Simulation summary

L10 IrNb, under biaxial strain of +0.8% in the (110) plane by PBEsol (remark: without LO-TO splitting) => highest zone-center phonon 204 cm⁻¹